First-principles data

Hole carriers in calcium magnesium arsenide (Ca2MgAs2) (Cmc21) was studied in r2SCAN + spin-orbit coupling, where its peak τ-scaled power factor σS²/τ at 600 K under the constraint abs(S) ≥ 100 μV K⁻¹ equals 18 ×10¹⁰ W/(m K² s).
C4H7ON (P-1) was studied in r2SCAN+rVV10, where its averaged C self-IFC equals 825 N/m, its averaged H self-IFC equals 230 N/m, its averaged O self-IFC equals 427 N/m and its averaged N self-IFC equals 795 N/m.
SnGeSe4 (P-42c) was studied in r2SCAN and r2SCAN+rVV10, where its ion-clamped dielectric constant equals 7.21, its ε0 − ε∞ equals 3.35, its real part of the refractive index equals 2.68, its Δn equals 0.058, its sub-bandgap reflectance equals 0.209 and its electronic polarizability equals 27.5 Å³ per formula unit.
Within r2SCAN, AgIn(SeO4)2 (C2/m) is found to have an Ag a-axis RMS displacement at 298 K of 0.156 Å, an rms displacement of Ag along the b axis at 298 K of 0.200 Å, a 298 K rms displacement ⟨u_c²⟩^(1/2) of silver atoms of 0.118 Å, an In a-axis RMS displacement at 298 K of 0.100 Å, an rms displacement of In along the b axis at 298 K of 0.092 Å and a 298 K rms displacement ⟨u_c²⟩^(1/2) of indium atoms of 0.107 Å.
Ba4SbAsO (I4mm) was studied in r2SCAN+rVV10, where its ω_max equals 368 cm^-1, its highest LO phonon frequency at Γ equals 288 cm^-1, its centroid of the phonon DOS equals 111 cm^-1, its ΘD from the first moment of the phonon DOS equals 214 K, its widest phononic band gap equals 65 cm^-1 and its zero-point vibrational energy (ZPVE) equals 20.7 meV per atom.
Within r2SCAN, A15 Nb3Te (evaluated at temperature T = 300 K) is found to have a frequency at 50% cumulative lattice thermal conductivity of 123 cm^-1 and a frequency at 90% cumulative lattice thermal conductivity of 196 cm^-1.
Within r2SCAN, tungsten dinitride (WN2) (P6422) (remark: without LO-TO splitting) is found to have an ω_max(Γ) of 1199 cm^-1.
Within r2SCAN, the Y-Cu-In compound Y2Cu2In (P4/mbm) is found to have an energy below which phonons contribute half of the electrical resistivity at 77 K of 11 meV.
Within r2SCAN + spin-orbit coupling, hole carriers in gold(III) oxide (Au2O3) (Fdd2) (remark: The undoped crystal's own electrons and holes change the coefficient by 10 μV/K or more up to 10¹⁸ per cm³ at 900 K, and the second set's often at heavier doping and lower temperature too. Those values hang on the gap, and on giving electrons and holes the same relaxation time. r2SCAN usually makes a gap too narrow. HSE06 gives these bands a gap of 2.47 eV) is found to have a (PF/τ)_max (300 K) of 13 ×10¹⁰ W/(m K² s), a (PF/τ)_max (600 K) of 21 ×10¹⁰ W/(m K² s) and a (PF/τ)_max (900 K) of 23 ×10¹⁰ W/(m K² s).
Within r2SCAN + spin-orbit coupling, calcium silver tantalum oxide (Ca2AgTaO6) (P21/m) (remark: The undoped crystal's own electrons and holes change the coefficient by 10 μV/K or more up to 10¹⁸ per cm³ at 600 K and up to 10¹⁹ at 900 K, and the second set's often at heavier doping and lower temperature too. Those values, of which some even have their sign reversed, hang on the gap, and on giving electrons and holes the same relaxation time. r2SCAN usually makes a gap too narrow. HSE06 gives these bands a gap of 1.67 eV) is found to have a 600 K intrinsic carrier concentration of 1.5e+17 per cm³ and a 900 K intrinsic carrier concentration of 4.6e+18 per cm³.
scandium silicide (Sc5Si3) (P63/mcm) was studied in r2SCAN, where its √⟨u²⟩ per Cartesian component for Sc at 0 K equals 0.046 Å and its √⟨u²⟩ per Cartesian component for Si at 0 K equals 0.052 Å.
Within r2SCAN+rVV10, potassium zinc arsenide (KZnAs) (P63/mmc) (evaluated at temperature T = 600 K) is found to have a lattice thermal conductivity along the a axis of 2.6 W/m-K, a lattice thermal conductivity κl in the b direction of 2.6 W/m-K and a lattice thermal conductivity along the c axis of 0.76 W/m-K.
Within r2SCAN, lanthanum gallium oxide (La4Ga2O9) (P21/c) is found to have a √⟨u²⟩ per Cartesian component for La at 0 K of 0.033 Å, a √⟨u²⟩ per Cartesian component for Ga at 0 K of 0.037 Å and a √⟨u²⟩ per Cartesian component for O at 0 K of 0.061 Å.
SnGe3O8 (Immm) was studied in r2SCAN, where its dE_g/dT at 300 K equals -0.52 meV/K, its zero-point renormalization of the band gap equals -452 meV, its ΔEg at 300 K relative to the static-lattice gap equals -521 meV, its band gap shift ΔEg at 300 K relative to 0 K equals -69 meV and its isotropic average of the electronic dielectric tensor equals 4.10.
V4OF11 (P1) was studied in r2SCAN+U and HSE06, where its ion-clamped dielectric constant equals 2.76, its ε0 − ε∞ equals 3.93, its real part of the refractive index equals 1.66, its Δn equals 0.159, its sub-bandgap reflectance equals 0.062 and its electronic polarizability equals 17.5 Å³ per formula unit.
Within r2SCAN+rVV10, barium gold tin selenide (BaAu2SnSe4) (I222) (evaluated at temperature T = 300 K) is found to have an a-axis κph within one 100 nm crystallite of 0.94 W/m-K, a κL ∥ b (within one 100 nm grain) of 0.41 W/m-K and an intragranular κ_lat along the c axis (grain size 100 nm) of 0.65 W/m-K.
CB electrons in lanthanum magnesium niobium nitride (LaMg2NbN4) (Pmn21) was studied in HSE06 + spin-orbit coupling, where its (PF/τ)_max (300 K) equals 6.0 ×10¹⁰ W/(m K² s), its (PF/τ)_max (600 K) equals 16 ×10¹⁰ W/(m K² s) and its (PF/τ)_max (900 K) equals 28 ×10¹⁰ W/(m K² s).
lithium orthothioborate (Li3BS3) (Pnma) was studied in r2SCAN, where its vibrational frequency with the highest IR intensity equals 822 cm^-1, its maximum IR mode intensity equals 612 km/mol, its ΣI_IR equals 3170 km/mol and its frequency of the highest polar LO mode equals 864 cm^-1.
Within r2SCAN, InB4O7 (Pmn21) (at 600 K) is found to have an a-axis κph within one 100 nm crystallite of 2.6 W/m-K, a κL ∥ b (within one 100 nm grain) of 4.3 W/m-K and an intragranular κ_lat along the c axis (grain size 100 nm) of 4.2 W/m-K.
CsSO3F (P21/c) was studied in r2SCAN (remark: without LO-TO splitting), where its ω_max(Γ) equals 1304 cm^-1.
Within HSE06 + spin-orbit coupling, holes in InTiSbO6 (P-31c) is found to have a 600 K Seebeck coefficient when doped to 1e+18 carriers per cubic centimeter of 854 uV/K, a 600 K Seebeck coefficient when doped to 1e+19 carriers per cubic centimeter of 656 uV/K, a 600 K Seebeck coefficient when doped to 1e+20 carriers per cubic centimeter of 458 uV/K and a 600 K Seebeck coefficient when doped to 1e+21 carriers per cubic centimeter of 260 uV/K.
Within HSE06 + spin-orbit coupling, hole carriers in hafnium iridium boride (Hf3Ir5B2) (P4/mbm) is found to have a 600 K Seebeck coefficient when doped to 1e+18 carriers per cubic centimeter of 0 uV/K, a 600 K Seebeck coefficient when doped to 1e+19 carriers per cubic centimeter of 0 uV/K, a 600 K Seebeck coefficient when doped to 1e+20 carriers per cubic centimeter of -1 uV/K and a 600 K Seebeck coefficient when doped to 1e+21 carriers per cubic centimeter of -2 uV/K.
Ba3Pb2(BO3)3Br (C2221) was studied in r2SCAN, where its maximum longitudinal piezoelectric stress coefficient equals 0.05 C/m2, its maximum longitudinal piezoelectric coefficient d33* equals 0.8 pC/N, its largest shear component of the piezoelectric strain tensor equals 6.4 pC/N, its unsigned hydrostatic piezo coefficient dh equals 0.0 pC/N, its maximum longitudinal piezoelectric voltage coefficient equals 5.7 mV m/N and its max. thickness-mode k² equals 0.0 %.
LiBaB3S6 (Cc) was studied in r2SCAN, where its ion-clamped dielectric constant equals 3.98, its ε0 − ε∞ equals 2.74, its real part of the refractive index equals 1.99, its Δn equals 0.369, its sub-bandgap reflectance equals 0.110 and its electronic polarizability equals 29.5 Å³ per formula unit.